Relaxed structures from a DFT study of these cases:
- bis(cyclopentadienyl)ruthenium adsorbed on Si0.5Ge0.5(100)-(2×1), with one H on each dimer atom
- the reaction Si-H* + RuCp2 → Si-Ru(C5H5)* + CpH (with further changes of bonds; RuCp2 = bis(cyclopentadienyl)ruthenium) on Si0.5Ge0.5(100)-(2×1), with one H on each dimer atom
- the reaction Ge-H* + RuCp2 → Ge-Ru(C5H5)* + CpH (RuCp2 = bis(cyclopentadienyl)ruthenium) on Si0.5Ge0.5(100)-(2×1), with one H on each dimer atom
- the reaction RuCp2 → Ru(C5H5)* + C5H5* (RuCp2 = bis(cyclopentadienyl)ruthenium) on Si0.5Ge0.5(100)-(2×1), with one H on each dimer atom

They can include metastable forms and reference structures, such as a clean host or a free molecule. Learned potentials proposed many of the starting structures, and made any amorphous part.

A slab (C10Ge28H34RuSi28), relaxed in r2SCAN+rVV10 with the first 32 atoms held:
101
Lattice="11.0667 0 0 0 11.0667 0 0 0 30" pbc="T T F"
H 3.598 0.842 6.015
H 9.121 0.841 6.006
H 4.704 1.916 6.021
H 10.257 1.954 6.036
H 0.807 3.582 6.037
H 6.372 3.599 6.017
H 1.93 4.685 6.029
H 7.483 4.721 6.046
H 9.133 6.326 6.044
H 3.584 6.371 6
H 4.724 7.488 6.036
H 10.237 7.505 6.044
H 0.831 9.102 6.049
H 6.342 9.119 6.042
H 1.928 10.234 6.017
H 7.467 10.225 6.018
Ge 2.767 0 6.959
Ge 8.3 0 6.959
Si 0 2.767 6.959
Ge 5.533 2.767 6.959
Ge 2.767 5.533 6.959
Si 8.3 5.533 6.959
Si 0 8.3 6.959
Si 5.533 8.3 6.959
Si 1.383 1.383 8.343
Ge 6.917 1.383 8.343
Si 4.15 4.15 8.343
Ge 9.683 4.15 8.343
Si 1.383 6.917 8.343
Si 6.917 6.917 8.343
Ge 4.15 9.683 8.343
Ge 9.683 9.683 8.343
Si 2.724 2.807 9.675
Si 0.051 5.512 9.703
Ge 5.533 5.534 9.72
Ge 2.754 8.278 9.741
Si 8.259 8.302 9.689
Si 5.549 11.047 9.715
Ge 11.064 0.046 9.76
Ge 8.333 2.74 9.786
Ge 4.117 1.385 10.985
Ge 9.666 6.899 10.987
Si 1.367 4.128 11.137
Si 6.934 4.163 11.058
Si 1.396 9.702 11.054
Si 9.715 1.398 11.23
Ge 4.163 6.92 11.221
Ge 6.906 9.666 11.169
Ge 5.536 2.776 12.362
Si 8.28 5.542 12.357
Ge 11.053 8.325 12.361
Si 2.767 11.057 12.354
Si 0.036 2.764 12.582
Ge 2.73 5.492 12.616
Si 5.537 8.306 12.64
Ge 8.34 11.059 12.635
Si 1.459 1.286 13.822
Si 6.99 6.838 13.842
Si 4.081 9.777 13.835
Ge 6.827 1.438 13.93
Ge 4.227 4.074 13.946
Ge 9.63 4.237 13.853
Ge 1.286 6.988 13.927
Si 9.781 9.608 13.91
Si 4.992 0.459 15.108
Ge 3.256 2.178 15.145
Si 6.066 5.079 15.112
Si 10.523 6.051 15.131
Ge 8.798 7.783 15.117
Ge 2.268 8.878 15.123
Si 0.509 10.59 15.07
Ge 7.772 3.322 15.159
H 5.344 0.044 16.498
H 5.727 5.499 16.503
H 10.868 5.65 16.525
H 8.374 8.152 16.548
H 0.158 10.996 16.464
H 2.82 2.535 16.573
H 8.173 2.971 16.602
H 2.635 5.39 16.553
H 2.676 8.543 16.567
H 0.014 2.822 16.723
C 2.666 5.407 17.634
C 0.063 2.867 17.802
H 4.217 3.865 18.122
H 1.159 6.979 18.16
H 1.588 1.305 18.307
H 9.634 4.456 18.312
C 3.503 4.599 18.464
C 1.885 6.249 18.483
C 0.897 2.064 18.64
C 10.363 3.732 18.642
Ru 1.413 4.167 18.916
C 3.239 4.941 19.825
C 2.239 5.961 19.837
C 0.647 2.434 19.996
C 10.724 3.465 19.998
H 3.714 4.507 20.691
H 1.825 6.434 20.714
H 1.12 2.007 20.867
H 10.318 3.954 20.869

A slab (C10Ge28H34RuSi28), relaxed in r2SCAN+rVV10 with the first 32 atoms held:
101
Lattice="11.0667 0 0 0 11.0667 0 0 0 30" pbc="T T F"
H 3.598 0.842 6.015
H 9.121 0.841 6.006
H 4.704 1.916 6.021
H 10.257 1.954 6.036
H 0.807 3.582 6.037
H 6.372 3.599 6.017
H 1.93 4.685 6.029
H 7.483 4.721 6.046
H 9.133 6.326 6.044
H 3.584 6.371 6
H 4.724 7.488 6.036
H 10.237 7.505 6.044
H 0.831 9.102 6.049
H 6.342 9.119 6.042
H 1.928 10.234 6.017
H 7.467 10.225 6.018
Ge 2.767 0 6.959
Ge 8.3 0 6.959
Si 0 2.767 6.959
Ge 5.533 2.767 6.959
Ge 2.767 5.533 6.959
Si 8.3 5.533 6.959
Si 0 8.3 6.959
Si 5.533 8.3 6.959
Si 1.383 1.383 8.343
Ge 6.917 1.383 8.343
Si 4.15 4.15 8.343
Ge 9.683 4.15 8.343
Si 1.383 6.917 8.343
Si 6.917 6.917 8.343
Ge 4.15 9.683 8.343
Ge 9.683 9.683 8.343
Si 2.724 2.807 9.674
Si 0.05 5.512 9.703
Ge 5.533 5.535 9.721
Ge 2.754 8.277 9.742
Si 8.258 8.303 9.688
Si 5.55 11.046 9.714
Ge 11.065 0.045 9.761
Ge 8.332 2.741 9.787
Ge 4.118 1.383 10.983
Ge 9.665 6.9 10.985
Si 1.367 4.128 11.135
Si 6.932 4.165 11.059
Si 1.397 9.701 11.056
Si 9.715 1.398 11.229
Ge 4.163 6.92 11.223
Ge 6.906 9.666 11.17
Ge 5.534 2.775 12.362
Si 8.279 5.545 12.356
Ge 11.053 8.324 12.361
Si 2.77 11.056 12.355
Si 0.036 2.764 12.579
Ge 2.729 5.492 12.616
Si 5.538 8.307 12.643
Ge 8.341 11.058 12.635
Si 1.458 1.286 13.819
Ge 9.631 4.238 13.848
Si 6.991 6.839 13.845
Si 4.081 9.776 13.839
Ge 6.828 1.439 13.929
Ge 4.226 4.075 13.946
Ge 1.286 6.988 13.927
Si 9.782 9.608 13.91
Si 4.995 0.461 15.109
Ge 3.254 2.178 15.144
Si 6.066 5.076 15.11
Si 10.523 6.048 15.132
Ge 8.802 7.784 15.12
Ge 2.266 8.877 15.125
Si 0.511 10.591 15.069
Ge 7.777 3.324 15.156
H 5.354 0.055 16.5
H 5.715 5.49 16.499
H 10.854 5.641 16.529
H 8.384 8.163 16.549
H 0.166 11.003 16.462
H 2.819 2.514 16.579
H 8.184 2.983 16.6
H 2.874 5.697 16.553
H 2.673 8.524 16.563
H 5.486 8.28 16.723
C 2.858 5.666 17.634
C 5.444 8.228 17.802
H 4.386 4.102 18.121
H 1.303 7.192 18.162
H 6.964 6.658 18.295
H 3.896 9.763 18.323
C 3.658 4.821 18.463
C 2.026 6.458 18.484
C 6.226 7.369 18.633
C 4.601 9.014 18.648
Ru 4.115 6.904 18.914
C 3.321 5.091 19.824
C 2.313 6.103 19.838
C 5.866 7.622 19.992
C 4.862 8.638 20.001
H 3.752 4.613 20.69
H 1.847 6.524 20.715
H 6.283 7.134 20.859
H 4.385 9.052 20.876

A slab (C10Ge28H34RuSi28), relaxed in r2SCAN+rVV10 with the first 32 atoms held:
101
Lattice="11.0667 0 0 0 11.0667 0 0 0 30" pbc="T T F"
H 3.598 0.842 6.015
H 9.121 0.841 6.006
H 4.704 1.916 6.021
H 10.257 1.954 6.036
H 0.807 3.582 6.037
H 6.372 3.599 6.017
H 1.93 4.685 6.029
H 7.483 4.721 6.046
H 9.133 6.326 6.044
H 3.584 6.371 6
H 4.724 7.488 6.036
H 10.237 7.505 6.044
H 0.831 9.102 6.049
H 6.342 9.119 6.042
H 1.928 10.234 6.017
H 7.467 10.225 6.018
Ge 2.767 0 6.959
Ge 8.3 0 6.959
Si 0 2.767 6.959
Ge 5.533 2.767 6.959
Ge 2.767 5.533 6.959
Si 8.3 5.533 6.959
Si 0 8.3 6.959
Si 5.533 8.3 6.959
Si 1.383 1.383 8.343
Ge 6.917 1.383 8.343
Si 4.15 4.15 8.343
Ge 9.683 4.15 8.343
Si 1.383 6.917 8.343
Si 6.917 6.917 8.343
Ge 4.15 9.683 8.343
Ge 9.683 9.683 8.343
Si 2.724 2.806 9.674
Si 0.048 5.513 9.703
Ge 5.534 5.535 9.721
Ge 2.756 8.279 9.741
Si 8.257 8.302 9.69
Si 5.549 11.045 9.714
Ge 11.064 0.047 9.76
Ge 8.332 2.742 9.786
Ge 4.116 1.38 10.982
Ge 9.663 6.898 10.988
Si 1.366 4.128 11.134
Si 6.935 4.165 11.06
Si 1.398 9.704 11.053
Si 9.714 1.399 11.229
Ge 4.167 6.923 11.222
Ge 6.904 9.664 11.172
Ge 5.534 2.773 12.355
Si 8.278 5.544 12.365
Ge 11.055 8.326 12.354
Si 2.769 11.055 12.359
Si 0.034 2.765 12.58
Ge 2.73 5.495 12.607
Ge 8.338 11.058 12.632
Si 5.539 8.305 12.653
Si 1.456 1.29 13.82
Si 4.08 9.778 13.849
Ge 6.823 1.434 13.925
Ge 4.226 4.077 13.932
Ge 9.632 4.236 13.858
Si 6.993 6.837 13.861
Ge 1.291 6.991 13.917
Si 9.783 9.608 13.902
Si 4.987 0.469 15.113
Ge 3.254 2.189 15.137
Si 6.056 5.066 15.115
Si 10.535 6.054 15.128
Ge 8.812 7.789 15.124
Ge 2.257 8.88 15.126
Si 0.504 10.594 15.066
Ge 7.77 3.314 15.155
H 5.333 0.079 16.51
H 5.699 5.455 16.511
H 10.887 5.663 16.525
H 5.777 8.094 16.523
H 0.154 11.004 16.459
H 2.831 2.538 16.573
H 8.171 2.961 16.598
H 8.412 8.154 16.56
H 2.639 8.543 16.575
H 8.304 5.533 17.362
C 5.652 8.284 17.579
H 7.177 9.872 17.992
H 3.999 6.884 18.15
C 8.125 5.733 18.407
C 4.708 7.644 18.44
C 6.393 9.226 18.356
H 6.46 4.322 18.909
H 9.636 7.316 18.879
C 7.15 5.089 19.227
C 8.833 6.677 19.211
Ru 6.722 7.226 19.156
C 4.863 8.194 19.749
C 5.904 9.171 19.698
C 7.256 5.635 20.544
C 8.295 6.615 20.534
H 6.258 9.766 20.525
H 4.293 7.92 20.623
H 6.656 5.355 21.396
H 8.621 7.203 21.378

A slab (C10Ge28H34RuSi28), relaxed in r2SCAN+rVV10 with the first 32 atoms held:
101
Lattice="11.0667 0 0 0 11.0667 0 0 0 30" pbc="T T F"
H 3.598 0.842 6.015
H 9.121 0.841 6.006
H 4.704 1.916 6.021
H 10.257 1.954 6.036
H 0.807 3.582 6.037
H 6.372 3.599 6.017
H 1.93 4.685 6.029
H 7.483 4.721 6.046
H 9.133 6.326 6.044
H 3.584 6.371 6
H 4.724 7.488 6.036
H 10.237 7.505 6.044
H 0.831 9.102 6.049
H 6.342 9.119 6.042
H 1.928 10.234 6.017
H 7.467 10.225 6.018
Ge 2.767 0 6.959
Ge 8.3 0 6.959
Si 0 2.767 6.959
Ge 5.533 2.767 6.959
Ge 2.767 5.533 6.959
Si 8.3 5.533 6.959
Si 0 8.3 6.959
Si 5.533 8.3 6.959
Si 1.383 1.383 8.343
Ge 6.917 1.383 8.343
Si 4.15 4.15 8.343
Ge 9.683 4.15 8.343
Si 1.383 6.917 8.343
Si 6.917 6.917 8.343
Ge 4.15 9.683 8.343
Ge 9.683 9.683 8.343
Si 2.725 2.806 9.675
Si 0.049 5.513 9.703
Ge 5.533 5.534 9.72
Ge 2.754 8.278 9.741
Si 8.257 8.304 9.689
Si 5.55 11.046 9.715
Ge 11.064 0.046 9.76
Ge 8.333 2.74 9.787
Ge 4.119 1.382 10.985
Ge 9.664 6.901 10.986
Si 1.367 4.127 11.134
Si 6.934 4.164 11.058
Si 1.396 9.702 11.054
Si 9.715 1.398 11.23
Ge 4.163 6.92 11.221
Ge 6.906 9.667 11.172
Ge 5.537 2.775 12.362
Si 8.279 5.544 12.356
Ge 11.052 8.326 12.36
Si 2.769 11.055 12.355
Si 0.036 2.764 12.579
Ge 2.729 5.492 12.613
Si 5.537 8.305 12.644
Ge 8.341 11.059 12.639
Si 1.459 1.287 13.819
Ge 9.632 4.239 13.848
Si 6.99 6.838 13.846
Si 4.08 9.775 13.839
Ge 6.828 1.439 13.934
Ge 4.226 4.075 13.942
Ge 1.285 6.987 13.922
Si 9.781 9.606 13.914
Si 4.993 0.458 15.11
Ge 3.258 2.179 15.141
Si 6.063 5.074 15.11
Si 10.523 6.052 15.13
Ge 8.798 7.782 15.123
Ge 2.262 8.874 15.122
Si 0.511 10.593 15.071
Ge 7.78 3.327 15.159
H 5.351 0.043 16.497
H 5.71 5.477 16.503
H 10.865 5.653 16.528
H 8.364 8.162 16.546
H 0.174 11.013 16.463
H 2.832 2.521 16.578
H 8.199 2.994 16.6
H 2.653 8.524 16.567
H 8.17 10.953 16.571
H 5.576 8.35 16.719
C 8.188 10.97 17.652
C 5.624 8.389 17.798
H 6.641 1.444 18.16
H 9.763 9.459 18.159
H 7.18 6.855 18.294
H 4.098 9.946 18.317
C 7.378 0.729 18.492
C 9.032 10.18 18.492
C 6.473 7.597 18.631
C 4.841 9.234 18.644
Ru 6.947 9.706 18.923
C 8.745 10.517 19.85
C 7.723 0.449 19.85
C 6.216 7.954 19.99
C 5.207 8.966 19.998
H 7.289 0.914 20.722
H 9.219 10.094 20.721
H 6.698 7.532 20.858
H 4.792 9.442 20.872

A slab (C10Ge28H34RuSi28), relaxed in r2SCAN+rVV10 with the first 32 atoms held:
101
Lattice="11.0667 0 0 0 11.0667 0 0 0 30" pbc="T T F"
H 3.598 0.842 6.015
H 9.121 0.841 6.006
H 4.704 1.916 6.021
H 10.257 1.954 6.036
H 0.807 3.582 6.037
H 6.372 3.599 6.017
H 1.93 4.685 6.029
H 7.483 4.721 6.046
H 9.133 6.326 6.044
H 3.584 6.371 6
H 4.724 7.488 6.036
H 10.237 7.505 6.044
H 0.831 9.102 6.049
H 6.342 9.119 6.042
H 1.928 10.234 6.017
H 7.467 10.225 6.018
Ge 2.767 0 6.959
Ge 8.3 0 6.959
Si 0 2.767 6.959
Ge 5.533 2.767 6.959
Ge 2.767 5.533 6.959
Si 8.3 5.533 6.959
Si 0 8.3 6.959
Si 5.533 8.3 6.959
Si 1.383 1.383 8.343
Ge 6.917 1.383 8.343
Si 4.15 4.15 8.343
Ge 9.683 4.15 8.343
Si 1.383 6.917 8.343
Si 6.917 6.917 8.343
Ge 4.15 9.683 8.343
Ge 9.683 9.683 8.343
Si 2.726 2.809 9.672
Si 0.049 5.517 9.706
Ge 5.532 5.535 9.723
Ge 2.758 8.275 9.745
Si 8.254 8.302 9.688
Si 5.547 11.043 9.716
Ge -0.001 0.044 9.758
Ge 8.333 2.741 9.783
Ge 4.117 1.386 10.983
Ge 9.654 6.899 10.99
Si 1.384 4.143 11.133
Si 6.935 4.163 11.056
Si 1.398 9.701 11.055
Si 9.715 1.397 11.22
Ge 4.165 6.919 11.232
Ge 6.887 9.644 11.173
Ge 5.538 2.778 12.358
Si 8.264 5.547 12.366
Ge 11.051 8.323 12.356
Si 2.771 11.059 12.355
Si 0.048 2.776 12.548
Ge 2.756 5.487 12.643
Ge 8.327 11.044 12.604
Si 5.536 8.28 12.682
Si 1.458 1.314 13.797
Ge 9.65 4.238 13.813
Ge 6.829 1.417 13.901
Si 6.966 6.775 13.908
Ge 1.294 7.007 13.934
Si 9.76 9.609 13.885
Si 4.065 9.776 13.856
Ge 4.299 4.091 13.98
Si 0.454 10.649 15.026
Si 4.992 0.467 15.104
Ge 3.26 2.195 15.128
Ge 7.831 3.272 15.109
Si 10.528 6.048 15.114
Ge 8.8 7.779 15.106
Ge 2.194 8.953 15.124
Si 6.109 5.019 15.327
H 3.838 6.42 15.644
H 5.834 8.178 16.16
H 0.107 11.058 16.421
H 5.356 0.066 16.498
H 8.396 2.809 16.466
H 10.857 5.642 16.517
H 2.824 2.511 16.572
C 4.154 6.783 16.612
H 8.416 8.154 16.552
H 2.489 8.724 16.61
C 5.174 7.74 16.896
H 4.764 4.383 16.969
H 8.553 5.3 17.641
Ru 5.594 5.579 17.592
C 3.534 6.517 17.867
H 7.016 3.117 18.031
H 2.689 5.855 17.998
C 4.86 8.354 18.185
C 7.694 5.233 18.291
C 6.896 4.074 18.511
H 5.398 9.186 18.615
C 3.875 7.623 18.767
C 7.228 6.259 19.178
H 7.63 7.259 19.241
C 5.879 4.422 19.449
H 5.113 3.761 19.823
H 3.46 7.761 19.755
C 6.132 5.762 19.891
H 5.529 6.316 20.591

A slab (C10Ge28H34RuSi28), relaxed in r2SCAN+rVV10 with the first 32 atoms held:
101
Lattice="11.0667 0 0 0 11.0667 0 0 0 30" pbc="T T F"
H 3.598 0.842 6.015
H 9.121 0.841 6.006
H 4.704 1.916 6.021
H 10.257 1.954 6.036
H 0.807 3.582 6.037
H 6.372 3.599 6.017
H 1.93 4.685 6.029
H 7.483 4.721 6.046
H 9.133 6.326 6.044
H 3.584 6.371 6
H 4.724 7.488 6.036
H 10.237 7.505 6.044
H 0.831 9.102 6.049
H 6.342 9.119 6.042
H 1.928 10.234 6.017
H 7.467 10.225 6.018
Ge 2.767 0 6.959
Ge 8.3 0 6.959
Si 0 2.767 6.959
Ge 5.533 2.767 6.959
Ge 2.767 5.533 6.959
Si 8.3 5.533 6.959
Si 0 8.3 6.959
Si 5.533 8.3 6.959
Si 1.383 1.383 8.343
Ge 6.917 1.383 8.343
Si 4.15 4.15 8.343
Ge 9.683 4.15 8.343
Si 1.383 6.917 8.343
Si 6.917 6.917 8.343
Ge 4.15 9.683 8.343
Ge 9.683 9.683 8.343
Si 2.726 2.804 9.672
Si 0.049 5.513 9.7
Ge 5.535 5.537 9.719
Ge 2.756 8.281 9.743
Si 8.257 8.304 9.691
Si 5.552 11.043 9.718
Ge 11.062 0.043 9.758
Ge 8.329 2.741 9.789
Ge 4.118 1.381 10.985
Ge 9.665 6.899 10.984
Si 1.369 4.127 11.125
Si 6.935 4.172 11.061
Si 1.393 9.702 11.055
Si 9.699 1.38 11.227
Ge 4.184 6.938 11.222
Ge 6.906 9.664 11.181
Ge 5.536 2.778 12.358
Si 8.278 5.556 12.364
Ge 11.046 8.326 12.36
Si 2.767 11.053 12.357
Si 0.025 2.75 12.548
Ge 2.745 5.506 12.581
Si 5.559 8.308 12.678
Ge 8.342 11.034 12.665
Si 1.433 1.287 13.797
Ge 9.633 4.218 13.815
Ge 6.806 1.432 13.94
Ge 4.226 4.101 13.92
Si 7.046 6.858 13.897
Ge 1.307 6.985 13.892
Si 9.771 9.551 13.95
Si 4.082 9.79 13.86
Si 4.92 0.528 15.116
Ge 3.202 2.236 15.098
Ge 7.779 3.319 15.141
Si 6.071 5.078 15.1
Si 10.58 5.995 15.083
Ge 2.255 8.876 15.12
Si 0.498 10.592 15.06
Ge 8.865 7.734 15.305
H 7.562 10.142 15.809
H 5.785 8.116 16.117
H 11.019 5.473 16.413
H 2.778 2.578 16.537
H 5.721 5.458 16.506
H 0.174 11.016 16.458
H 5.162 0.23 16.551
H 8.194 2.984 16.59
H 2.639 8.521 16.569
C 7.147 9.772 16.735
C 6.188 8.728 16.913
H 9.508 9.147 17.12
H 8.566 5.314 17.594
Ru 8.307 8.275 17.664
C 7.345 10.313 18.038
H 10.756 6.82 18.063
C 5.506 8.964 18.187
H 8.001 0.078 18.255
C 8.632 6.145 18.279
C 9.795 6.928 18.537
H 4.654 8.4 18.539
C 6.197 9.917 18.86
H 6.597 6.182 19.209
C 7.599 6.581 19.171
C 9.442 7.912 19.509
C 8.092 7.654 19.922
H 10.102 8.659 19.92
H 6.006 10.273 19.863
H 7.534 8.234 20.639

A slab (C5Ge28H28RuSi28), relaxed in r2SCAN+rVV10 with the first 32 atoms held:
90
Lattice="11.0667 0 0 0 11.0667 0 0 0 30" pbc="T T F"
H 3.598 0.842 6.015
H 9.121 0.841 6.005
H 4.704 1.916 6.021
H 10.257 1.954 6.036
H 0.807 3.582 6.037
H 6.372 3.599 6.017
H 1.93 4.685 6.029
H 7.483 4.721 6.046
H 9.133 6.326 6.044
H 3.584 6.371 6
H 4.724 7.489 6.036
H 10.237 7.505 6.044
H 0.831 9.102 6.049
H 6.342 9.119 6.042
H 1.928 10.234 6.017
H 7.467 10.225 6.018
Ge 2.767 0 6.959
Ge 8.3 0 6.959
Si 0 2.767 6.959
Ge 5.533 2.767 6.959
Ge 2.767 5.533 6.959
Si 8.3 5.533 6.959
Si 0 8.3 6.959
Si 5.533 8.3 6.959
Si 1.383 1.383 8.343
Ge 6.917 1.383 8.343
Si 4.15 4.15 8.343
Ge 9.683 4.15 8.343
Si 1.383 6.917 8.343
Si 6.917 6.917 8.343
Ge 4.15 9.683 8.343
Ge 9.683 9.683 8.343
Si 2.721 2.807 9.661
Si 0.036 5.512 9.701
Ge 5.551 5.532 9.729
Ge 2.752 8.284 9.735
Si 8.267 8.274 9.71
Si 5.548 11.046 9.711
Ge 11.057 0.065 9.756
Ge 8.332 2.747 9.788
Ge 4.098 1.376 10.97
Ge 9.632 6.825 11.047
Si 1.388 9.716 11.033
Si 1.354 4.12 11.103
Si 6.953 4.165 11.089
Si 9.728 1.434 11.237
Ge 4.171 6.928 11.204
Ge 6.916 9.676 11.16
Ge 5.504 2.79 12.331
Ge 11.027 8.343 12.306
Si 2.755 11.059 12.358
Si 8.313 5.422 12.516
Ge 2.693 5.509 12.547
Ge 8.337 0.032 12.617
Si 0.054 2.794 12.605
Si 5.549 8.312 12.623
Si 1.442 1.284 13.841
Si 6.975 6.836 13.849
Ge 1.301 7.042 13.842
Si 4.103 9.789 13.816
Ge 6.817 1.488 13.9
Ge 4.148 4.085 13.877
Si 9.76 9.621 13.86
Ge 9.76 4.167 14.124
Si 0.5 10.546 15.034
Si 5.01 0.473 15.078
Ge 3.265 2.179 15.121
Si 5.876 5.166 15.097
Si 10.575 6.187 15.11
Ge 8.779 7.825 15.094
Ge 2.291 8.877 15.073
Ge 7.465 3.367 15.383
Ru 9.473 2.802 16.354
H 5.361 0.071 16.473
H 5.469 5.598 16.468
H 11.003 6.062 16.529
H 8.39 8.218 16.529
H 2.652 8.503 16.521
H 0.133 10.802 16.452
H 2.924 2.562 16.57
H 0.939 4.163 17.003
H 0.999 1.509 17.232
C 0.164 3.551 17.436
C 0.197 2.149 17.555
C 9.986 4.026 17.991
H 9.683 5.056 18.088
C 10.031 1.724 18.156
H 9.743 0.702 18.351
C 9.268 2.884 18.481
H 8.308 2.898 18.972

A slab (C5Ge28H28RuSi28), relaxed in r2SCAN+rVV10 with the first 32 atoms held:
90
Lattice="11.0667 0 0 0 11.0667 0 0 0 30" pbc="T T F"
H 3.598 0.842 6.015
H 9.121 0.841 6.006
H 4.704 1.916 6.021
H 10.257 1.954 6.036
H 0.807 3.582 6.037
H 6.372 3.599 6.017
H 1.93 4.685 6.029
H 7.483 4.721 6.046
H 9.133 6.326 6.044
H 3.584 6.371 6
H 4.724 7.488 6.036
H 10.237 7.505 6.044
H 0.831 9.102 6.049
H 6.342 9.119 6.042
H 1.928 10.234 6.017
H 7.467 10.225 6.018
Ge 2.767 0 6.959
Ge 8.3 0 6.959
Si 0 2.767 6.959
Ge 5.533 2.767 6.959
Ge 2.767 5.533 6.959
Si 8.3 5.533 6.959
Si 0 8.3 6.959
Si 5.533 8.3 6.959
Si 1.383 1.383 8.343
Ge 6.917 1.383 8.343
Si 4.15 4.15 8.343
Ge 9.683 4.15 8.343
Si 1.383 6.917 8.343
Si 6.917 6.917 8.343
Ge 4.15 9.683 8.343
Ge 9.683 9.683 8.343
Si 2.726 2.806 9.671
Si 0.049 5.515 9.712
Ge 5.546 5.53 9.719
Ge 2.741 8.282 9.74
Si 8.262 8.289 9.685
Si 5.546 11.058 9.711
Ge 11.064 0.044 9.756
Ge 8.329 2.745 9.797
Ge 4.12 1.398 10.994
Ge 9.647 6.883 11.01
Si 1.384 4.127 11.133
Si 6.946 4.181 11.085
Si 1.38 9.7 11.065
Ge 6.9 9.659 11.136
Si 9.715 1.383 11.226
Ge 4.168 6.924 11.191
Ge 5.541 2.794 12.38
Si 8.287 5.536 12.435
Ge 11.03 8.316 12.377
Si 2.766 11.058 12.352
Si 0.05 2.751 12.559
Ge 2.779 5.488 12.599
Si 5.519 8.323 12.601
Ge 8.34 11.009 12.61
Si 1.461 1.292 13.811
Si 6.954 6.906 13.844
Si 4.074 9.775 13.837
Ge 6.838 1.384 13.877
Ge 9.673 4.194 13.863
Ge 1.324 6.969 13.878
Ge 4.277 4.125 14.006
Si 9.744 9.579 13.956
Si 4.992 0.478 15.077
Ge 3.262 2.197 15.131
Ge 7.828 3.198 15.118
Si 6.227 5.018 15.135
Si 10.619 6.005 15.101
Ge 2.231 8.876 15.089
Si 0.493 10.598 15.056
Ge 8.866 7.68 15.181
Ru 6.905 6.864 16.367
H 5.358 0.126 16.481
H 10.978 5.623 16.501
H 0.192 11.006 16.462
H 2.837 2.485 16.583
H 8.218 2.849 16.566
H 8.019 5.748 16.56
H 2.563 8.534 16.552
H 4.751 9.076 16.642
C 5.357 8.398 17.214
H 4.081 6.574 17.326
C 5.01 7.068 17.566
H 7.181 9.604 17.62
C 6.644 8.674 17.731
C 6.081 6.518 18.342
C 7.102 7.519 18.439
H 6.102 5.543 18.802
H 8.031 7.427 18.978

A slab (C10Ge28H34RuSi28), relaxed in r2SCAN+rVV10 with the first 32 atoms held:
101
Lattice="11.0667 0 0 0 11.0667 0 0 0 30" pbc="T T F"
H 3.598 0.842 6.015
H 9.121 0.841 6.006
H 4.704 1.916 6.021
H 10.257 1.954 6.036
H 0.807 3.582 6.037
H 6.372 3.599 6.017
H 1.93 4.685 6.029
H 7.483 4.721 6.046
H 9.133 6.326 6.044
H 3.584 6.371 6
H 4.724 7.488 6.036
H 10.237 7.505 6.044
H 0.831 9.102 6.049
H 6.342 9.119 6.042
H 1.928 10.234 6.017
H 7.467 10.225 6.018
Ge 2.767 0 6.959
Ge 8.3 0 6.959
Si 0 2.767 6.959
Ge 5.533 2.767 6.959
Ge 2.767 5.533 6.959
Si 8.3 5.533 6.959
Si 0 8.3 6.959
Si 5.533 8.3 6.959
Si 1.383 1.383 8.343
Ge 6.917 1.383 8.343
Si 4.15 4.15 8.343
Ge 9.683 4.15 8.343
Si 1.383 6.917 8.343
Si 6.917 6.917 8.343
Ge 4.15 9.683 8.343
Ge 9.683 9.683 8.343
Si 5.536 0.023 9.724
Si 2.746 2.801 9.682
Si 0.053 5.511 9.691
Ge 5.535 5.526 9.725
Ge 2.761 8.258 9.735
Si 8.269 8.284 9.683
Ge 11.059 0.051 9.754
Ge 8.315 2.742 9.798
Ge 9.679 6.88 10.999
Si 1.402 9.696 11.018
Ge 4.168 1.463 11.073
Si 1.374 4.128 11.1
Si 6.909 4.156 11.097
Ge 6.905 9.675 11.105
Si 9.708 1.403 11.226
Ge 4.142 6.875 11.227
Ge 11.06 8.338 12.349
Si 2.779 11.046 12.303
Si 8.306 5.488 12.371
Si 0.056 2.779 12.542
Ge 5.528 2.909 12.581
Ge 2.706 5.44 12.638
Si 5.527 8.328 12.55
Ge 8.309 11.046 12.591
Si 1.441 1.246 13.743
Si 7.056 6.941 13.706
Si 4.082 9.753 13.775
Ge 9.671 4.209 13.894
Ge 1.295 6.994 13.902
Si 9.781 9.637 13.879
Ge 6.857 1.407 13.97
Ge 4.075 4.146 14.236
Si 0.516 10.59 15.034
Si 5.008 0.382 15.079
Ge 3.22 2.025 15.122
Si 10.53 6.088 15.115
Ge 8.815 7.822 15.086
Ge 2.272 8.888 15.08
Si 5.984 5.582 15.22
Ge 8.555 2.534 15.31
H 9.663 1.478 15.491
H 4.749 6.695 15.857
H 0.214 11.001 16.436
H 10.878 5.765 16.528
H 8.32 8.167 16.499
H 2.7 8.62 16.531
H 5.29 10.978 16.469
H 2.682 2.076 16.557
Ru 4.366 5.248 16.617
H 1.689 4.014 17.1
C 8.105 2.986 17.23
H 7.321 3.744 17.186
H 1.9 6.673 17.352
H 6.873 1.113 17.57
C 2.485 4.536 17.608
H 9.929 4.259 17.667
C 2.601 5.947 17.728
C 7.784 1.655 17.78
C 9.412 3.325 17.824
C 3.608 3.935 18.25
H 3.816 2.879 18.316
C 3.811 6.228 18.45
C 8.835 1.232 18.534
C 9.841 2.265 18.562
H 4.185 7.208 18.701
C 4.431 4.981 18.771
H 8.915 0.273 19.027
H 10.787 2.197 19.083
H 5.358 4.849 19.307
